First-principles data

At the DD-RSH-CAM level, Cl on As's site in cubic BAs [F-43m] shows a most positive stable charge of 2 e and a lowest thermodynamically stable charge state of 0.00 e.

According to HSE, interstitial K in HfO2 [Pca21] (remark: the carriers may be the host's own; a lower state may be missing; a further charge may be stable; this method missed its lab check) has a most positive stable charge of 1 e and a lowest thermodynamically stable charge state of 0.00 e.

According to HSE, a H substitutional on O (HO) in alpha-niobium(IV) oxide [I41/a, No. 88] (16f site, 3-fold Nb coordination, ⟨d⟩ = 2.04 Å) (remark: a lower state may be missing; a further charge may be stable; this method missed its lab check) has a most positive stable charge of 1 e and a lowest thermodynamically stable charge state of -1 e.

According to HSE, a Ge substitutional on Sc (GeSc) in cubic scandium sesquioxide (Wyckoff 8a site, 6-fold coordinated by O, mean neighbour distance 2.12 Å) (remark: this method missed its lab check) has a most positive stable charge of 1 e and a lowest thermodynamically stable charge state of -1 e.

At the DD-RSH-CAM level, interstitial K in alpha-Al2O3 [R-3c] (remark: a lower state may be missing; the carriers may be the host's own; a further charge may be stable; this method missed its lab check) shows a most positive stable charge of 1 e and a lowest thermodynamically stable charge state of 0.00 e.

At the HSE level, W on Al's site in YAl3N4 [Cm] (an ordered alloy, on the 2a site with 4 N neighbours at a mean 1.96 Å) shows a most positive stable charge of 3 e and a lowest thermodynamically stable charge state of -1 e.

At the r2SCAN with HSE06 band edges level, an Y substitutional on Sc (YSc) in Al7ScN8 [Cm, No. 8] (chemically ordered alloy) shows a most positive stable charge of 1 e and a lowest thermodynamically stable charge state of 0.00 e.

At the DD-RSH-CAM level, a H substitutional on P (HP) in zincblende boron monophosphide (remark: a charge may not be stable) shows a most positive stable charge of 2 e.

At the r2SCAN with HSE06 band edges level, a Ge substitutional on Sr (GeSr) in cubic strontium titanium trioxide (remark: a further charge may be stable) shows a most positive stable charge of 2 e and a lowest thermodynamically stable charge state of 0.00 e.

According to dielectric-dependent range-separated hybrid r2SCAN, CH3-for-S substitution in a suspended 2H-MoS2 monolayer has a stable charge state, max. of 1 e and a minimum stable charge state of -1 e.

At the HSE level, interstitial F in rutile SnO2 [P42/mnm] (remark: a lower state may be missing; the guest may have taken a host atom's site; a further charge may be stable; this method missed its lab check) shows a most positive stable charge of 1 e.

At the r2SCAN with HSE06 band edges level, a Sr substitutional on Si (SrSi) in 4H-carborundum [P63mc, No. 186] (Wyckoff 2a site, 4-fold coordinated by C, mean neighbour distance 1.88 Å) shows a most positive stable charge of 2 e and a lowest thermodynamically stable charge state of -2 e.

At the DD-RSH-CAM level, a substitutional H atom (HGe) in diamond-cubic germanium (remark: this method missed its lab check) shows a most positive stable charge of 0.00 e.

According to DD-RSH-CAM, a S substitutional on N (SN) in Si2CN4 (silicon carbodiimide nitride) [Aea2, No. 41] (lattice site of multiplicity 8 and Wyckoff letter b, bonded to 1 C, bond lengths averaging 1.21 Å) (remark: this method missed its lab check) has a most positive stable charge of 1 e and a lowest thermodynamically stable charge state of -1 e.

At the DD-RSH-CAM level, an In substitutional on As (InAs) in monoclinic diarsenic triselenide (4e site, 3-fold Se coordination, ⟨d⟩ = 2.42 Å) (remark: a further charge may be stable) shows a most positive stable charge of 0.00 e.

According to r2SCAN+rVV10 with HSE06 band edges, a Co substitutional on Al (CoAl) in B3 aluminium antimonide (remark: a further charge may be stable; this method missed its lab check) has a most positive stable charge of 0.00 e.

At the r2SCAN+rVV10 with HSE06 band edges level, a Sb substitutional on W (SbW) in 2H-tungsten(IV) selenide (remark: this method missed its lab check) shows a most positive stable charge of 0.00 e.

At the r2SCAN with HSE06 band edges level, Ir on Ge's site in GeSi3 [P-4m2] (an ordered alloy) (remark: this method missed its lab check) shows a most positive stable charge of 1 e.

According to DD-RSH-CAM, a Sb substitutional on Ti (SbTi) in tetragonal barium metatitanate [P4mm, No. 99] (remark: the perfect host is probably unstable at 0 K; this method missed its lab check) has a most positive stable charge of 1 e and a lowest thermodynamically stable charge state of -1 e.

At the r2SCAN+rVV10 with HSE06 band edges level, an O substitutional on P (OP) in In4AsP3 [P-43m, No. 215] (chemically ordered alloy) (remark: this method missed its lab check) shows a most positive stable charge of 1 e.

According to HSE, free-standing InSe monolayer with Mg at the In site has a stable charge state, max. of 1 e and a minimum stable charge state of -1 e.

At the DD-RSH-CAM level, an As substitutional on Cd (AsCd) in cadmoselite (cadmium(II) selenide) (remark: a charge may not be stable; a further charge may be stable) shows a most positive stable charge of 3 e.

At the HSE level, Hf on Nb's site in ferroelectric LiNbO3 [R3c] shows a most positive stable charge of 3 e and a lowest thermodynamically stable charge state of -1 e.

According to HSE, an As substitutional on O (AsO) in hexagonal germanium(IV) oxide (remark: not checked against measurements) has a most positive stable charge of 5 e and a lowest thermodynamically stable charge state of -1 e.

According to r2SCAN with HSE06 band edges, a Cl substitutional on N (ClN) in Si2ON2 (disilicon dinitride oxide) [Cmc21, No. 36] has a most positive stable charge of 2 e and a lowest thermodynamically stable charge state of -2 e.

At the HSE level, F at an interstitial site (F_i) in h-boron nitride [P63/mmc, No. 194] (remark: a lower state may be missing; a further charge may be stable; this method missed its lab check) shows a most positive stable charge of 0.00 e and a lowest thermodynamically stable charge state of -1 e.

According to DD-RSH-CAM, a Ru substitutional on Li (RuLi) in ferroelectric lithium metatantalate [R3c, No. 161] (remark: a further charge may be stable; the carriers may be the host's own; a charge may not be stable) has a most positive stable charge of 5 e.

At the DD-RSH-CAM level, a P substitutional on Ge (PGe) in orthorhombic germanium(II) selenide (remark: this method missed its lab check) shows a most positive stable charge of 1 e and a lowest thermodynamically stable charge state of -1 e.

According to r2SCAN with HSE06 band edges, a Cd substitutional on Ga (CdGa) in Al7GaN8 [Cm, No. 8] (chemically ordered alloy) (remark: a further charge may be stable; this method missed its lab check) has a most positive stable charge of 0.00 e and a lowest thermodynamically stable charge state of -1 e.

At the r2SCAN+rVV10 with HSE06 band edges level, Pt at an interstitial site (Pt_i) in ZB indium monophosphide (remark: a lower state may be missing; a further charge may be stable; a charge may not be stable) shows a most positive stable charge of 2 e.

According to DD-RSH-CAM, Ru at an interstitial site (Ru_i) in anatase titanium(IV) oxide (remark: a lower state may be missing; a further charge may be stable; this method missed its lab check) has a most positive stable charge of 6 e and a lowest thermodynamically stable charge state of 0.00 e.

At the HSE level, Au at an interstitial site (Au_i) in α-germanium(II) telluride [R3m, No. 160] (remark: a lower state may be missing; a further charge may be stable; this method missed its lab check) shows a most positive stable charge of 1 e and a lowest thermodynamically stable charge state of 0.00 e.